Computed values

- gaseous Ta(SiCl3)Cl4, name: tetrachloro(trichlorosilyl)tantalum: r²SCAN-D4//ωB97X-D3(BJ) (remark: not checked against measurements) IE_v 9.26 eV, adiabatic ionization energy (rearranged cation) 8.33 eV, VEA 2.09 eV, adiabatic electron affinity (AEA) for forming the rearranged anion 2.78 eV, VDE of the anion after isomerisation 3.28 eV
- low-density non-crystalline InGaZnO4 (mass density 4.75 g/cm³), O atom (bonded to 4 Zn; 3.64 Å from the defect) at an O vacancy (charge 0; the missing O was bonded to 1 In and 2 Ga; nearest metals Ga at 1.5 Å, In at 1.9 Å, Ga at 2.7 Å, Zn at 3.2 Å and Zn at 3.3 Å): HSE06 on r²SCAN geometries (remark: such values missed their lab check; a learned potential made the glass) ¹⁷O quadrupole coupling constant (C_Q) 3.25 MHz
- AlH2(SH)⁺ → AlH2⁺ + SH (gas phase): ωB97M-V//ωB97X-D3(BJ) (remark: not checked against measurements) energy of dissociation at 0 K 1.44 eV
- Ti-site co-substituted CaTiO3 perovskite (1 Ga + 1 Nb, 8-f.u. cell), zero-stress geometry in P1, lowest-energy atomic arrangement found, axes chosen so that apc ≤ bpc ≤ cpc: DFT (PBEsol) (remark: not checked against measurements) unit cell parameter a 3.807 Å, b lattice parameter 3.821 Å, cell parameter along the c axis 3.824 Å, formula-unit volume 55.61 Å^3, avg. ∠M–X–M (X = anion linking MX₆ octahedra) 153.1 degrees, maximum angular distortion of the unit cell from 90° 1.2 degrees
- gas-phase reaction Ru(CH2CHCHCH2)(PhEt) → Ru(PhEt) + CH2CHCHCH2, PhEt: ethylbenzene: PBE0-D3(BJ) (remark: not checked against measurements) reaction enthalpy ΔrH at T = 298 K 348.3 kJ mol⁻¹, entropy of reaction at 298 K and 1 bar 212 J/(mol K)
- amorphous HfO2/amorphous SiO2 stack sandwiched between TiN(001) electrodes with 1.7 additional oxygen atoms/nm², O atom (bonded to 1 Si at 1.59 Å and 1 Ti at 1.85 Å with an angle of 157°; 2.0 Å into the amorphous SiO2 from the electrode's outer plane) in a stack: LAK ΔSCF on r²SCAN geometries (remark: atoms' shifts narrowly missed their lab check; one small model of the interface; the oxide's binding energies are probably too high) oxygen 1s photoelectron binding energy Eb below the Fermi level, calibrated to one experimental reference line 530.64 eV
- MoP (P-6m2): PBEsol + non-self-consistent spin-orbit coupling on rescaled r²SCAN geometries (remark: not checked against measurements) ballistic conductance per cross-sectional area of the bulk crystal for [10-10] transport at 300 K 0.619 ×10¹⁵ S/m²
- polar Pca2₁ phase of Hf0.5Zr0.5O2 with 6.25 cat.% Y and compensating vacancies on 1.56% of O sites, (111) film, εxx = εyy = 0%, single SQS cell (Hf15Zr15Y2O63): r²SCAN+rVV10 (remark: not checked against measurements) a lattice parameter 5.256 Å, unit-cell parameter b 5.057 Å, unit-cell edge c 5.097 Å
- β-Si3N4(0001) surface terminated with 6.0 OH nm⁻² and 6.0 NH nm⁻², HfI4 adsorbed, 1.50 nm² surface unit cell: ωB97M-V//r²SCAN+rVV10 (remark: not checked against measurements; includes a surface proton's move; the slab has a lower form) molecular E_ads, negative for exothermic adsorption -1.88 eV
- clean monoclinic ZrO2(-111) surface, surface Zr atom (bonded to 6 O, and to O of the adsorbate; 1.3 Å below the adsorbate-free surface's top heavy atom; one of 2 alike) beside reacted acetylacetone (enol) (split into C5H7O2 (on Zr) and H (on O)), surface coverage 0.75 nm⁻²: r²SCAN+rVV10 (remark: other products may be lower) shortest Zr-O bond distance 2.08 Å, Zr-O bond length (max) 2.27 Å, substrate–adsorbate bond distance d(Zr–O) 2.12 Å
- Cr(CO)6 adsorbed on bare W(110), coverage 0.88 per nm², reacted: split into CrC5O5 (on W) and CO (on W), 1 Cr-C bond opened: vdW-DF2 (remark: the same calculation in r2SCAN+rVV10 missed its lab check; other products may be lower) E_ads for reactive adsorption from the gas phase (negative if exothermic) -2.74 eV
- AlMe2Cl on clean Mo(110), coverage 0.89 × 10¹⁴ cm⁻², molecular state: r²SCAN+rVV10 (remark: at best metastable, as a reacted form is lower in r2SCAN+rVV10) distortion energy of the surface on adsorption 0.16 eV, adsorbate distortion energy 0.70 eV, adsorbate-slab interaction energy, excluding deformation energies -3.16 eV, nonlocal dispersion component of E_ads -0.54 eV
- gas-phase dissociation SiF3(acac)⁺ (rearranged) → SiF2(acac) + F⁺, acac: acetylacetonato: ωB97M-V//ωB97X-D3(BJ) (remark: not checked against measurements) energy of dissociation at 0 K 13.12 eV
- gas-phase conversion of IrH(CO)4 to Ir(SiH3)(CO)4 via silylation by Si2H6 with release of SiH4: PBE0-D3(BJ)//ωB97X-D3(BJ) (remark: not checked against measurements) enthalpy change of the reaction at 298 K -31.9 kJ mol⁻¹
- the gas-phase dissociative electron attachment e⁻ + GaMe(iPr) → GaMe + iPr⁻: PBE0-D3(BJ)//ωB97X-D3(BJ) (remark: not checked against measurements) thermochemical reaction threshold ΔE(0 K) 1.43 eV
- layered hexagonal (held flat) Ga0.75Sc0.25N with compensating vacancies on 4.17% of the cation sites and compensating vacancies on 4.17% of the N sites, stress-free, one quasi-random Ga34Sc12N46 cell: DFT (r2SCAN) (remark: the same calculation in HSE06 missed its lab check) calculated band-gap energy (counting any defect levels) 0.94 eV
- amorphous Al2O3 surface at a coverage of 7.2 OH per nm², surface O atom (bonded to 2 H and Al; donating an H bond to O; 0.1 Å below the adsorbate-free surface's top heavy atom) beside reacted MeSO3H (split into CH3O3S (on Al) and H (on O)), surface coverage 0.90 nm⁻²: r²SCAN on r²SCAN+rVV10 geometries (remark: one small patch, and a learned potential made the glass; the surface is metastable, as it has a lower form; other products may be lower) Bader charge on O in the ground state -1.35 e, Bader charge on O in the core-hole state, including the charge of the hole -0.98 e
- interstitial hydrogen near the interface between Si2N2O and Si(001), 4.5 Å inside a-Si2N2O from interface 2, coordinated by 1 N (q = +1) or 2 Si (q = -1): TASK (remark: one site in one model; shallow levels aren't counted; its depth differs with its charge) stable charge q for EV ≤ EF ≤ EC of Si 1 e
- Rh (Fm-3m), B_i: RPBE + defect scattering theory residual resistivity per atomic percent in the dilute limit 1.46 μΩ cm per at.%
- Ru (0001), bare, reaction AlMe3 → AlMe2* + Me* (AlMe3 = trimethylaluminium) at a full inhibitor layer of bis(dimethylamino)dimethylsilane (bound by SiMe2(NMe2)2 → SiC6H17N2* + ½ H2; 1.9 per nm²), less one molecule per cell,, 1.57 nm² surface unit cell: rev-vdW-DF2//r²SCAN+rVV10 (remark: not checked against measurements; an unconfirmed saddle) ETS − E(separated reactants) -1.90 eV
- gas-phase dissociation GaCl3(SMe2)⁻ (in loosely held pieces) → GaCl2(SMe2)⁻ + Cl: ωB97M-V//ωB97X-D3(BJ) (remark: not checked against measurements) energy of dissociation at 0 K 2.93 eV
- amorphous indium gallium zinc oxide with an atomic ratio of In:Ga:Zn = 5:1:6, In atom (with a share of the trapped electrons; neighbours O at 2.10, 2.21, 2.26 and 2.60 Å; nearest metal In at 2.86 Å; 4.55 Å from the defect) at interstitial H (charge -1; as a hydroxyl; nearest metals Zn at 2.4 Å, Zn at 2.5 Å, In at 2.6 Å, In at 2.6 Å and In at 3.1 Å): DFT (r2SCAN) (remark: such values missed their lab check, which had only other elements; a learned potential made the glass; it may ionize in a larger cell; metals trap two of the electrons, and in HSE06 such forms are almost never as stable as charge +1; includes a lasting rearrangement of the glass) ¹¹⁵In NQCC (C_Q) -324 MHz, quadrupolar asymmetry parameter ηQ 0.15
- acetylacetone (enol) adsorbed on bare TiN(111), ending in Ti, coverage 1.08 per nm², reacted: split into C5H7O2 (on Ti) and H (on Ti), 1 O-H bond opened: r²SCAN+rVV10 (remark: this method missed its lab check; the slab's magnetism is unchecked; the slab's magnetism is probably much exaggerated; other products may be lower) E_ads for reactive adsorption from the gas phase (negative if exothermic) -7.08 eV
- appearance of Cl⁺ from gaseous NbFCl2 under electron impact (co-products: NbFCl + 2 e⁻): PBE0-D3(BJ)//ωB97X-D3(BJ) (remark: not checked against measurements) thermochemical reaction threshold ΔE(0 K) 17.37 eV